DFT results

## monoclinic HfO2, interstitial Ni (Ni_i) diffusion, q=0
DFT-HSE06 results
migration energy for two-dimensional diffusion in the (1 0 0) plane: 1.85 eV

## SiO2, H migration by the interstitial mechanism, α-quartz, charge -1
CCSD(T) embedded in RPA+ results
remark: this method missed its lab check
migration barrier along [0 0 1]: 0.33 eV

## AlN, Cl migration by the interstitial mechanism, wurtzite, charge -1
DFT-r2SCAN results
remark: r2SCAN's barrier changed by +0.32 eV from the smaller supercell to the larger, so it may not be converged in the cell's size; this method missed its lab check
barrier height for (0 0 1) in-plane migration: 1.12 eV

## rutile GeO2, interstitial Si (Si_i) diffusion, q=+2
DFT-r2SCAN results
remark: At the lowest form or the saddle a carrier is only weakly bound, and spreads over much of the supercell
migration barrier along [0 0 1]: 1.77 eV
upper-bound migration barrier for 3D percolation: 1.92 eV

## GaAs (F-43m), Hf migration by the interstitial mechanism, zinc-blende, charge +2, unpaired electrons: 2
DFT-r2SCAN results
remark: The search reached its limit of time before it had tried every likely hop, so a lower path is likelier than usual; If the spin changes on the way, to 0 unpaired electrons, the barrier in r2SCAN could be as low as 0.98 eV; If the spin changes on the way, to 0 unpaired electrons, the barrier in HSE06 could be as low as 1.01 eV
barrier to long-range migration in three dimensions: 1.65 eV

## BAs, K migration by the interstitial mechanism, zinc-blende, charge +1
CCSD(T) embedded in RPA+ results
remark: The region's orbitals weren't clearly set apart from the rest in both structures, so the two regions may not be alike; this method missed its lab check
E_mig for diffusion in three dimensions: 1.31 eV

## bulk 2H-Se2W, interstitial Ni (Ni_i) diffusion, q=0
RPA+ on HSE06's orbitals results
remark: this method missed its lab check
barrier height for (0 0 1) in-plane migration: 1.13 eV

## O3SrZr (Pnma), O diffusion via vacancies, ion charge: -2, path: the easiest
r²SCAN on a learned potential's paths results
migration barrier: 0.59 eV

## 3C-CSi, interstitial Ni (Ni_i) diffusion, q=0
DFT-r2SCAN results
barrier to long-range migration in three dimensions: 2.40 eV

## β-Ga2O3, interstitial F (F_i) diffusion, q=-1
RPA+ on r²SCAN's orbitals results
remark: this method missed its lab check
migration barrier along [0 1 0]: 0.58 eV

## ThO2, O migration by the vacancy mechanism, fluorite-type, charge +2
CCSD(T) embedded in RPA+ results
remark: not checked against measurements
E_mig for a single NN jump of 2.80 Å: 0.77 eV

## GaN, diffusion of the Mg_Ga-Va_Ga complex, q=-4
DFT-r2SCAN results
remark: The guest and the vacancy have formal charges of one sign, so they may repel, and be kept together only by the definition
migration energy for two-dimensional diffusion in the (0 0 1) plane: 2.22 eV
highest saddle-point energy for solute jumps: 1.86 eV
upper-bound migration barrier for 3D percolation: 2.49 eV

## rhombohedral AlLaO3, interstitial P (P_i) diffusion, q=+5
DFT-HSE06 results
remark: r2SCAN's barrier changed by +0.54 eV from the smaller supercell to the larger, so it may not be converged in the cell's size
barrier to long-range migration in three dimensions: 1.44 eV

## AlAs, Be migration by the interstitial mechanism, zinc-blende, charge +2
DFT-r2SCAN results
E_mig for diffusion in three dimensions: 0.98 eV

## La2O3 (P-3m1), Zn migration by the vacancy mechanism, hexagonal, on La's site, paired with a vacancy of La, charge -4
DFT-HSE06 results
remark: The guest and the vacancy have formal charges of one sign, so they may repel, and be kept together only by the definition
migration energy for two-dimensional diffusion in the (0 0 1) plane: 1.35 eV
highest saddle-point energy for solute jumps: 0.57 eV

## tetragonal O3SrTi, interstitial Al (Al_i) diffusion, q=+3
RPA+ on HSE06's orbitals results
remark: this method missed its lab check
E_mig for diffusion in three dimensions: 0.38 eV

## CoO2Pt (R-3m), interstitial O (O_i) diffusion, path: the easiest
r²SCAN+U on a learned potential's paths results
migration barrier: 1.41 eV

## Cu2SiS3 (Cmc21), Cu migration by the interstitial mechanism, charge: 1, path: the easiest
HSE06 on a learned potential's paths results
migration barrier: 0.09 eV

## TeZn, interstitial K (K_i) diffusion, q=+1
RPA+ on HSE06's orbitals results
remark: The lowest form's or the saddle's largest moves, in the smaller cell and then in HSE06, add up to over 0.8 Å, so HSE06's value is less sure; this method missed its lab check
E_mig for diffusion in three dimensions: 1.10 eV

## YF3 (Pnma), Al migration by the interstitial mechanism, orthorhombic, charge +3
DFT-HSE06 results
migration barrier along [0 1 0]: 2.17 eV

## 3R-MoSe2 (R3m), interstitial Se (Se_i) diffusion, path: the easiest
HSE06 on a learned potential's paths results
migration barrier: 1.13 eV

## O6ScY3 (R-3), O diffusion via vacancies, ion charge: -2, path: the easiest
r²SCAN on a learned potential's paths results
migration barrier: 0.90 eV

## GaP, diffusion of the Ti_Ga-Va_Ga complex, q=-2
DFT-r2SCAN results
barrier to long-range migration in three dimensions: 1.96 eV
highest saddle-point energy for solute jumps: 0.72 eV

## zircon-type O4SiZr, interstitial Cu (Cu_i) diffusion, q=+2, unpaired electrons: 1
DFT-r2SCAN results
migration barrier along [0 0 1]: 0.31 eV
upper-bound migration barrier for 3D percolation: 2.31 eV